Within HSE06, an H atom in an interstitial position near the boundary between nitrided SiO2 and 4H-SiC polar faces (4.9 Å into the 4H-SiC from interface 1, the Si face, (0001), of 4H-SiC against nitrided SiO2, bonded to 1 C + 1 Si at charge +1, bonded to 4 Si at charge -1) (remark: one site in one model; a metastable level; this method missed its lab check; includes rebonding) is found to have a vertical level above valence band of 4H-SiC (charge 0 to +1) of -0.20 eV, a relaxation energy after the vertical transition (charge 0 to +1) of 2.55 eV and a mass-weighted displacement ΔQ between the charge states (+1/0) of 2.1 amu^½ Å.